Computed values

When N_{F} in rhombohedral yttrium oxide fluoride is calculated with r²SCAN, the Bader charge on N for defect charge state q = +4 is 0.41 e, the Bader charge on N for defect charge state q = +3 is 0.08 e, the Bader charge on N for defect charge state q = +2 is -0.15 e, the Bader charge on N for defect charge state q = +1 is -0.55 e, the Bader charge on N for defect charge state q = -1 is -1.40 e and the Bader charge on N for defect charge state q = -2 is -1.85 e.

When N_{i} in rhombohedral germanium(II) telluride is calculated with r2SCAN+rVV10, the Bader charge on N for defect charge state q = -1 is -1.49 e and the Bader charge on N for defect charge state q = -3 is -1.61 e.

When a neutral N atom on Si's site in H-capped 4H-SiC(000-1) (simulation box cross-sectional area: 0.98 nm2) is calculated with r2SCAN+rVV10 (remark: includes a rearrangement of the surface; the dopant has lost some of that site's bonds; charges from the smooth valence density), the Bader charge of the N atom (in the second atomic layer) is -0.86 e and the Bader charge of the N atom (in the fourth atomic layer) is -0.71 e.

When interstitial N in zinc-blende GaP in F-43m is calculated with r²SCAN, the Bader charge on N for defect charge state q = +1 is -2.03 e, the Bader charge on N for defect charge state q = 0 is -1.87 e and the Bader charge on N for defect charge state q = -1 is -1.80 e.

When N_{O} in tetragonal perovskite barium titanium oxide (at the 2c position, 2 × Ti at ⟨d⟩ = 1.99 Å) is calculated with r²SCAN (remark: the perfect host is probably unstable at 0 K), the Bader charge on N for defect charge state q = +5 is 0.37 e, the Bader charge on N for defect charge state q = +4 is 0.04 e, the Bader charge on N for defect charge state q = +2 is -0.55 e, the Bader charge on N for defect charge state q = 0 is -1.22 e and the Bader charge on N for defect charge state q = -1 is -1.50 e.

We ran r²SCAN on N_{i} in zirconium oxide in #29 and found that its Bader charge on N for defect charge state q = +3 is 0.33 e, its Bader charge on N for defect charge state q = +1 is -0.22 e, its Bader charge on N for defect charge state q = 0 is -0.52 e, its Bader charge on N for defect charge state q = -1 is -0.89 e and its Bader charge on N for defect charge state q = -3 is -1.56 e.

We ran HSE06 on an adatom of N on free-standing monolayer InSe (remark: the same atoms are lower as another defect; such sites, shapes and spins missed their lab check) and found that its Bader charge of the N atom in charge state 0 is -0.94 e, its net spin magnetic moment (q = -1) is 0.0 μB, its minimum N–Se distance for defect charge -1 is 1.75 Å, its vertical height of N above the outermost atomic layer of the monolayer, charge state -1 is 0.58 Å and its Bader charge of the N atom in charge state -1 is -1.22 e.

We ran r²SCAN on interstitial N in rutile SnO2 in P42/mnm and found that its Bader charge on N for defect charge state q = +3 is 0.52 e, its Bader charge on N for defect charge state q = +2 is 0.19 e, its Bader charge on N for defect charge state q = +1 is -0.14 e and its Bader charge on N for defect charge state q = 0 is -0.51 e.

We ran r²SCAN on N_{i} in tetragonal germanium oxide and found that its Bader charge on N for defect charge state q = +1 is -0.15 e, its Bader charge on N for defect charge state q = 0 is -0.50 e and its Bader charge on N for defect charge state q = -1 is -0.85 e.